| Formula | Case | Functional | Remark | Result |
|---|---|---|---|---|
| a-InGaZnO₄ | Zn atom (bonded to 4 O at 1.90 to 2.02 Å), defect-free, quenched sample 6 | LAK on r²SCAN geometries | such values missed their lab check; a learned potential made the glass | C_Q (e²qQ/h) of ⁶⁷Zn 25.9 MHz |
| methyl-terminated amorphous SiO₂ with residual OH (2.8 Si-CH₃ and 1.4 OH per nm²), a model of SiOCH | (2,4-dimethylpentadienyl)(ethylcyclopentadienyl)ruthenium adsorbed on a full inhibitor layer of (dimethylamino)trimethylsilane (bound by SiMe3(NMe2) + H* → SiC3H9* + C2H7N; 0.7 per nm²), 1.45 nm² cell | transition-state theory on rev-vdW-DF2//r²SCAN+rVV10 | not checked against measurements; one patch of a glass that a learned potential made; the slab may have a lower form; with estimated vibrations | 150 °C rate constant for desorption as the intact molecule, as log10(k/s⁻¹) 12.8 |